Simulation summary

## In3AlAs4 (P-43m), Pd_Al, ordered phase of the alloy
HSE results
nearest-neighbor Pd-As distance (charge state +1): 2.42 Å
distance of the Pd atom from the lattice site, charge +1: 0.24 Å
nearest-neighbor Pd-As distance (charge state -1): 2.46 Å
distance of the Pd atom from the lattice site, charge -1: 0.16 Å

## InAl3As4 (P-43m), Pd_In, ordered phase of the alloy
r²SCAN results
nearest-neighbor Pd-As distance (charge state +2): 2.46 Å
distance of the Pd atom from the lattice site, charge +2: 0.05 Å
nearest-neighbor Pd-As distance (charge state -2): 2.47 Å
distance of the Pd atom from the lattice site, charge -2: 0.01 Å
nearest-neighbor Pd-As distance (charge state -3): 2.45 Å
distance of the Pd atom from the lattice site, charge -3: 0.01 Å

## GeAsSe (Pnna), Pd_i
DD-RSH-CAM results
nearest-neighbor Pd-As distance (charge state +2): 2.39 Å
nearest-neighbor Pd-As distance (charge state +1): 2.41 Å
nearest-neighbor Pd-As distance (charge state 0): 2.40 Å